Computed values

formula & space group & functional & remark & softest optical mode frequency at q = 0 (negative if unstable) [cm⁻¹] \\
\hline
Ag2PbGeO4 & P-6m2 & PET-OMat-S (machine-learned potential) & - & -154.5 \\
Rb$_3$OsS$_4$ & I4/mmm & MACE-MPA-0 (machine-learned potential) & doubtful: it relaxed to a cell whose proportions differ from the given one's by over 8% & -65.99 \\
Sn$_3$Si$_2$GeN$_8$ & Cm & PBEsol & - & 99.05 \\
C$_{12}$H$_{14}$N$_4$O$_6$Zn & P$\bar{1}$ & rVV10 & - & 34.95 \\